Computed values

amorphous SiO2 surface bearing 4.1 OH groups per nm², reaction O-H* + WF6 → O-WF5* + HF at a full inhibitor layer of acetic acid (bound by AcOH + OH* → C2H3O2* + H2O; 3.4 per nm²), surface cell area 1.45 nm², p = 10 Pa
functional: transition-state theory on rev-vdW-DF2//r2SCAN+rVV10
remark: not checked against measurements; one patch of a glass that a learned potential made; the slab has a lower form; with estimated vibrations
log10 of the net rate per site in s⁻¹, ignoring competing reactions (250 °C): -17.0
log10 of the net rate per site in s⁻¹, ignoring competing reactions (400 °C): -13.4
log10 of the net rate per site in s⁻¹, ignoring competing reactions (550 °C): -11.1

hydroxylated α-Al2O3(0001) with 15.3 × 10¹⁴ bridging OH cm⁻², after replacing 10.2 × 10¹⁴ OH cm⁻² by F, reaction OH(surface) + HF(g) → F(surface) + H2O(g), simulation cell with a 1.37 nm² cross-section parallel to the surface
functional: RPBE//r2SCAN+rVV10
remark: not checked against measurements
mean reaction energy (from zero up to this coverage): -0.65 eV
mean reaction energy (from 5.1 per nm² up to this coverage): -0.50 eV